Calculated properties

- GdCoSi₃ (I4mm, #107), (100) slab, 8.1 Å thick layer: r²SCAN electronic density of states near the Fermi level (within about 0.2 eV) 0.385 states/eV per atom, spin polarization around the Fermi energy -19.29 %, max. atomic spin moment m_s 7.083 μ_B
- Y4PtAl3 (Pmm2), Ir substituting for Pt, 1 in 4: rev-vdW-DF2 electronic density of states near the Fermi level (within about 0.4 eV) 0.888 states/eV per atom
- Ti6GeSi2 (P-62m), (10-10) surface, 11.9 Å film: HSE (remark: doubtful: it includes the strain energy of another functional's geometry) γ_surf 2.58 J/m²
- BaCuSn (C2/m), (110) surface, 8.3 Å film: GGA-PBEsol mean NN distance 2.735 angstrom, film thickness measured between the outermost atomic centers 7.114 angstrom, minimum atomic pair distance r_min 2.468 angstrom
- antifluorite Rb2O (Fm-3m), (110) surface, 19.0 Å film: GGA-PBEsol ionization potential 2.21 eV
- scandium aluminate perovskite, barium atom occupying a scandium lattice site (Ba_Sc), 1 of 8 replaced: vdW-DF-cx (remark: doubtful: it includes the strain energy of another functional's geometry) substitution energy 6.13 eV
- TiSnSe2Te2 (P2/m), neutral Sn interstitial, 24-atom cell, from the pure elements: MACE-MPA-0 (machine-learned potential) (remark: doubtful: it includes the strain energy of another functional's geometry) defect formation energy 0.22 eV
- Sr2Zn4AlGe3 (P-4m2), neutral Zn vacancy (site 3 of 3), 30-atom cell, from the pure elements: BEEF-vdW (remark: doubtful: it includes the strain energy of another functional's geometry) defect formation energy 0.51 eV